{"compound": "ScCrNbO6", "space_group": "P-31c", "method": "r²SCAN+U", "gap slope with pressure [meV/GPa]": 2.1, "calculated gap slope with log volume [eV]": -0.38, "calculated least direct gap slope with log volume [eV]": -0.27, "log moment slope with log volume": 0.42, "hydrostatic bulk modulus [GPa]": 182}
{"compound": "Cs₃Pu(PO₄)₂", "space_group": "C2/m, No. 12", "method": "r²SCAN+U", "magnetisation [T]": 0.23}
{"compound": "Ba4Fe2PtO10", "space_group": "Cmce", "method": "r²SCAN+U shifted to the HSE06 gap", "calculated onset above band gap [eV]": 0.02, "onset of direct absorption at 10 per μm [eV]": 0.99, "efficiency of an ideal solar cell 0.5 μm thick by direct absorption [%]": 30.0}
{"compound": "PdPt₄Zn₂", "space_group": "R3̄m, No. 166", "method": "DFT-r2SCAN", "states at Fermi level with spin-orbit coupling [per eV per atom]": 0.56}